Computed values

- gas-phase dissociation SiMe(OH) → Si(OH) + CH3: B2GP-PLYP-D3(BJ)//ωB97X-D3(BJ) (remark: not checked against measurements) 0 K bond dissociation energy 3.07 eV
- gas-phase dissociation PH(iPr) → P(iPr) + H: B2GP-PLYP-D3(BJ)//ωB97X-D3(BJ) (remark: not checked against measurements) 0 K bond dissociation energy 3.15 eV
- gas-phase dissociation RuCp(allyl)(CO) → Ru(allyl)(CO) + Cp: r2SCAN-D4//ωB97X-D3(BJ) (remark: not checked against measurements) 0 K bond dissociation energy 4.16 eV
- cleavage of the OCH$_{2}$CF$_{3}$–H bond in gas-phase CF$_{3}$CH$_{2}$OH, parent molecule: 2,2,2-trifluoroethanol: CCSD(T)//ωB97X-D3(BJ) (remark: not checked against measurements) 0 K bond dissociation energy 4.55 eV
- the gas-phase dissociation MoCpBr2 → MoBr2 + Cp: PBE0-D3(BJ)//ωB97X-D3(BJ) (remark: not checked against measurements) 0 K bond dissociation energy 3.80 eV
- the gas-phase dissociation HfMe(NMe2) → Hf(NMe2) + CH3: CCSD(T)//ωB97X-D3(BJ) (remark: not checked against measurements; the spin-orbit correction may lower a closed shell slightly too much) 0 K bond dissociation energy 3.05 eV
- the gas-phase dissociation Ru(CO)3(NH3) → Ru(CO)3 + NH3: B2GP-PLYP-D3(BJ)//ωB97X-D3(BJ) (remark: not checked against measurements) 0 K bond dissociation energy 1.56 eV
- gas-phase dissociation SeMeBr → SeMe + Br: r2SCAN-D4//ωB97X-D3(BJ) (remark: not checked against measurements) 0 K bond dissociation energy 2.23 eV
- the gas-phase dissociation Mo(O)MeCl → MoMeCl + O: r2SCAN-D4//ωB97X-D3(BJ) (remark: not checked against measurements) 0 K bond dissociation energy 6.73 eV
- the gas-phase dissociation MnCp → Mn + Cp: B2GP-PLYP-D3(BJ)//ωB97X-D3(BJ) (remark: not checked against measurements) 0 K bond dissociation energy 2.36 eV
- the gas-phase dissociation InH(OiPr) → In(OiPr) + H: B2GP-PLYP-D3(BJ)//ωB97X-D3(BJ) (remark: not checked against measurements) 0 K bond dissociation energy 0.73 eV
- cleavage of the WO–I bond in gas-phase WOI: ωB97M-V//ωB97X-D3(BJ) (remark: not checked against measurements; a ground state's spin is unsure) 0 K bond dissociation energy 2.93 eV
- cleavage of the FCO–F bond in gas-phase COF$_{2}$: CCSD(T)//ωB97X-D3(BJ) (remark: not checked against measurements) 0 K bond dissociation energy 5.18 eV
- cleavage of the HfBr–Br bond in gas-phase HfBr$_{2}$: PBE0-D3(BJ)//ωB97X-D3(BJ) (remark: not checked against measurements; includes a large, rough spin-orbit shift) 0 K bond dissociation energy 4.63 eV
- gas-phase dissociation Hf(NMe2)2(OEt) → Hf(NMe2)(OEt) + NMe2: ωB97M-V//ωB97X-D3(BJ) (remark: not checked against measurements) 0 K bond dissociation energy 3.63 eV
- the gas-phase dissociation MoCp(CO) → MoCp + CO: ωB97M-V//ωB97X-D3(BJ) (remark: not checked against measurements; a ground state's spin is unsure) 0 K bond dissociation energy 2.04 eV